Computed values

We ran PET-OMat-S (machine-learned potential) on Pb4S3Se (Pmmm) (-2.4% biaxial strain in the (001) plane) and found that its E_strained − E_unstrained is 9.185 meV atom⁻¹ and its average in-plane stress (tensile positive) is -2.301 GPa.
When Mg2Zn4SSe5 (P3m1, #156) ((0001) biaxial strain, ε = +1.6%) is calculated with PW91, the E_strained − E_unstrained is 3.636 meV atom⁻¹ and the average in-plane stress (tensile positive) is 1.581 GPa.
We ran PET-OMAD-S+D3(BJ) (machine-learned potential) on InGaSeTe (R3m, #160) ((0001) biaxial strain, ε = -3%) and found that its E_strained − E_unstrained is 13.93 meV atom⁻¹ and its average in-plane stress (tensile positive) is -2.888 GPa.
We ran DFT-PBE on LaAgSTe (P2_1/c, #14) ((010) biaxial strain, ε = +0.8%) and found that its E_strained − E_unstrained is 0.826 meV atom⁻¹ and its average in-plane stress (tensile positive) is 0.670 GPa.
We ran SevenNet-0+D3(BJ) (machine-learned potential) on LaYAlGaO6 (R3, #146) ((0001) biaxial strain, ε = -1.5%) and found that its E_strained − E_unstrained is 6.058 meV atom⁻¹ and its average in-plane stress (tensile positive) is -5.894 GPa.
When the titanium tin oxide Ti2Sn3O10 (Cmmm, #65) (shear strain of +3% between the [001] and [010] directions) is calculated with rigid-ion Morse (force field), the E_strained − E_unstrained is 3.607 meV atom⁻¹ and the shearing stress is 3.398 GPa.
We ran PET-OMat-S (machine-learned potential) on intermetallic Fe5Co2 (Fmmm, #69) (+2.4% biaxial strain parallel to (001), zero out-of-plane strain) and found that its E_strained − E_unstrained is 14.94 meV atom⁻¹ and its average in-plane stress (tensile positive) is 8.530 GPa.
We ran DFT (LDA) on Sn2Ge5Si5 (P3m1, #156) (ε_[11-20] = +3%, uniaxial) and found that its E_strained − E_unstrained is 7.180 meV atom⁻¹ and its longitudinal stress in uniaxial tension (+) or compression (−) is 3.484 GPa.